Computed values

| compound | space group | theory | bulk elastic modulus [GPa] |
|---|---|---|---|
| Mg2LaPt2 | I4/mmm | PET-OMat-S (machine-learned potential) | 83 |
| Sr2Au2GeSi | P4mm | DFT (PBEsol) | 51 |
| RbCsY2Se4 | P-6m2 | DFT (PBEsol) | 39 |
| Mg3Hf5ZrN3 | Cm | PET-OMAD-S (machine-learned potential) | 104 |
| Ba6ZrSe8 | Fm-3m | DFT (PBEsol) | 38 |
| CsRbInGaO4 | I-4 | DFT (PBEsol) | 56 |
| Ta3Li2 | I4/mmm | PET-OMat-S (machine-learned potential) | 50 |
| Hg3ZnSeTe3 | Cm | Stillinger-Weber (force field) | 47 |
| SrZrRhAl | F-43m | PET-OMat-S (machine-learned potential) | 87 |
| Ca6SiGeO2 | Fm-3m | DFT (PBEsol) | 64 |
| Sr2In | I4/mmm | DFT (PBEsol) | 20 |
| Cd2AlBiO6 | R3 | DFT (PBEsol) | 151 |